Simulation summary

Within BEEF-vdW, Ti1 V3(101) [P4/nmm, no. 129] (d_slab = 8.7 Å) is found to have a work function φ of 3.83 eV. A slab cut parallel to the (001) plane of Al1 Cu1 V1 (≈8 Å thick, Cu → Au substitution at the outermost Cu sites) was studied in OFR2, where its work function φ equals 4.85 eV. Within r2SCAN, a slab cut parallel to the (001) plane of Hf2 O1 (≈8 Å thick, Hf → Ti substitution at the outermost Hf sites) is found to have a work function φ of 3.35 eV. A slab cut parallel to the (101) plane of Ag1 As2 Sc1 (~11 Å thick, indexed on the ordered crystal's axes, outermost Ag replaced by Cd) was studied in LDA, where its work function φ equals 3.59 eV. Within HSE06, Cr3 Ge2 V3(10-10) [R32, no. 155] (d_slab = 7.5 Å) is found to have a work function φ of 4.26 eV. Co1 Fe1 Ni3(001) [Cmcm, no. 63] (d_slab = 5.2 Å) was studied in HSE06 (remark: doubtful: the run may have ended in a false, metastable or unconverged electronic or spin state), where its work function φ equals 4.44 eV. Within r2SCAN, Ge1 Hf2 N1(11-20) [P63/mmc, no. 194] (d_slab = 8.0 Å) is found to have a work function φ of 3.48 eV. Within r2SCAN+SOC, Ca1 La4 Zn5(110) [P4/mmm, no. 123] (d_slab = 5.2 Å) is found to have a work function φ of 2.82 eV. Within r2SCAN+rVV10, the (101) surface of Zr4CoAg [P4/mcc] (8.3 Å film) is found to have a work function φ of 3.54 eV. Within r2SCAN, the (001) surface of Ta2Pt [I4/mmm] (12.7 Å film) is found to have a work function φ of 4.96 eV. Al1 Ir2 W1(110) [P4/mmm, no. 123] (d_slab = 6.0 Å) was studied in r2SCAN+SOC, where its work function φ equals 4.90 eV. A slab cut parallel to the (100) plane of Hf1 Mo1 Zr1 (≈8 Å thick, Zr → Sc substitution at the outermost Zr sites) was studied in vdW-DF3-opt2, where its work function φ equals 3.50 eV. Within mBEEF, Au4 Ce1 Zn2(100) [I4/mmm, no. 139] (d_slab = 3.5 Å) is found to have a work function φ of 4.95 eV. Cu4 La1 Sc1(10-10) [P6/mmm, no. 191] (d_slab = 11.0 Å) was studied in HISS, where its work function φ equals 3.92 eV. Co1 Yb3(100) [Pnma, no. 62] (d_slab = 7.1 Å) was studied in HSE06, where its work function φ equals 2.51 eV. The (001) surface of RuRh5Al6 [Immm] (6.3 Å film) was studied in r2SCAN+D3(BJ)-ATM, where its work function φ equals 4.74 eV.